DFT results

PBE run on open-framework silicon (Si24), (001) surface plane, slab thickness 6.3 Å, H-passivated finished: IP = 4.52 eV
r2SCAN run on TaWTe4 (space group Cm), 2D form, layer count 1 finished: work function φ = 4.96 eV
MACE-MPA-0 (machine-learned potential) run on Zr3SiO8 (space group P-43m), neutral Zr vacancy, 48-atom cell, chemical potentials of the pure elements finished: energy of formation = 15.38 eV
PBEsol run on TiAu2, (001) film, about 13 Å thick, with Ag for the outermost Au finished: work function φ = 4.65 eV
PBE run on ordered Sn0.5Si0.5 (space group Pmma), (100) surface plane, slab thickness 4.2 Å, H-passivated finished: IP = 4.98 eV
r2SCAN run on L10 PdPt, neutral Pt vacancy, 32-atom supercell, Pd-rich conditions (remark: doubtful: it includes the strain energy of another functional's geometry) finished: energy of formation = 1.40 eV
r2SCAN run on FeSbAs (space group Pmn21), neutral Fe vacancy, 24-atom cell, chemical potentials of the pure elements (remark: doubtful: it includes the strain energy of another functional's geometry) finished: energy of formation = 1.39 eV
r2SCAN run on CsKAs2F12 (space group P-1) finished: calculated largest spacing between adjacent energy levels near the Fermi level = 6.312 eV, calculated E_gap (HOMO-LUMO) = 6.312 eV
PET-OMat-S (machine-learned potential) run on cadmoselite (cadmium selenide), (10-10) surface plane, 11.2 Å thick film finished: specific surface energy = 0.23 J/m^2
PBEsol run on YCo3Ni2 (space group Cmmm) finished: magnetic moment per atom = 0.84 μB/atom
revTPSS run on GeSi2N4 (space group I-42d), neutral Si antisite on the Ge site, 28-atom cell, chemical potentials of the pure elements (remark: doubtful: it includes the strain energy of another functional's geometry) finished: energy of formation = -2.44 eV
PET-OMat-S (machine-learned potential) run on Ta2B (space group Pbcn), (001) surface, 11.3 Å film finished: specific surface energy = 2.78 J/m^2
PBEsol run on Au4Cu (space group R-3m), (10-11) surface plane, 7.6 Å thick film (remark: doubtful: it includes the strain energy of another functional's geometry) finished: specific surface energy = 1.50 J/m^2 [observed: Cu0.2Au0.8 (alloy): mean surface energy 1.14 J/m² (1123 K)]
r2SCAN run on CsKGe2I6 (space group R3m) finished: hole effective mass m_h* harmonically averaged over directions = 0.192 m_e
PBE run on InGaAsSb (space group P3m1), (11-20) surface plane, 6.6 Å thick film finished: IP = 4.90 eV
PBE run on SiGeC14 (space group Imm2) finished: heat of formation = 0.55 eV/atom
PBE0@PBE run on alpha-cristobalite silica, (100) surface plane, 7.6 Å thick film finished: calculated E_g = 8.28 eV [observed: bulk SiO2 (amorphous, fused silica): band gap 8.9 eV]
MACE-MPA-0 (machine-learned potential) run on fluorite-type cobalt disilicide (space group Fm-3m), neutral Si antisite on the Co site, 24-atom supercell, Co-rich conditions finished: energy of formation = 3.65 eV
PBE run on niobium gallium carbide MAX phase (space group P63/mmc), neutral Ga vacancy, 32-atom cell, chemical potentials of the pure elements finished: energy of formation = 2.62 eV
PBE run on NiCuAl (space group P3m1), neutral Cu vacancy, 27-atom simulation cell finished: mean outward relaxation of the nearest neighbours around the defect = -0.010 angstrom, maximum atomic displacement in the host lattice = 0.019 angstrom
PBE run on Cd3SeTe2 (space group Imm2), (010) surface plane, 6.9 Å thick film finished: calculated E_g = 1.47 eV
r2SCAN run on TiTaSiGe (space group Pmmn), (100) surface plane, 5.4 Å thick film (remark: doubtful: it includes the strain energy of another functional's geometry) finished: specific surface energy = 2.02 J/m^2
PBE run on Y2PtZn (space group P4/mmm), (110) surface plane, 5.0 Å thick film finished: work function φ = 3.30 eV
r2SCAN run on calcium disilicide, (11-20) slab, ~8 Å thick, outermost Ca replaced by Cd finished: work function φ = 4.84 eV